Calculated properties

Formula, Symmetry, Case, Theory, Remark, Result
gallium arsenide, "F-43m, No. 216", "C_As substitutional defect in the As core of a pure-edge Lomer dislocation, Burgers vector 1/2⟨110⟩, line along ⟨110⟩, glide plane (001), core structure: 5/7 ring, one defect per 16.0 Å of line", r²SCAN, the crystal between the cell's cores is strongly sheared, "nearest-neighbor distance of C at the dislocation core, charge state -1 1.96 Å; Loewdin partial charge of the carbon atom at the dislocation core, for overall defect charge -1 -0.80 e; separation between the most favourable binding site and the centre of the dislocation core in charge state -1 4.3 Å; ΔV/V (Voronoi) of its most favorable site in the clean core (q = -1) -10.4 %"
germanium, "Fd-3m, No. 227", "substitutional C on the Ge site at the 90° Shockley partial dislocation, Burgers vector 1/6⟨112⟩, line along ⟨110⟩, glide plane (111), core structure: glide set, with the double-period reconstruction, one defect per 16.1 Å of line", r²SCAN, -, "nearest-neighbor distance of C at the dislocation core, charge state 0 2.05 Å; Loewdin partial charge of the carbon atom at the dislocation core, for overall defect charge 0 -0.64 e; separation between the most favourable binding site and the centre of the dislocation core in charge state 0 4.4 Å; ΔV/V (Voronoi) of its most favorable site in the clean core (q = 0) -5.8 %"
Ta, Im-3m, "interstitial C at the 1/2⟨111⟩ screw dislocation, Burgers vector 1/2⟨111⟩, line along ⟨111⟩, one defect per 8.5 Å of line", GGA-PBEsol, -, nearest-neighbor distance of C in the bulk 2.04 Å; Löwdin atomic charge on C (bulk) -0.65 e
Co, P63/mmc, "interstitial C at the basal ⟨a⟩ edge dislocation, Burgers vector 1/3⟨11-20⟩, line along ⟨1-100⟩, glide plane (0001), one defect per 8.7 Å of line", RPBE, -, nearest-neighbor distance of C in the bulk 1.86 Å; Löwdin atomic charge on C (bulk) -0.98 e; m_Hirshfeld(C) in the bulk 0.07 μ_B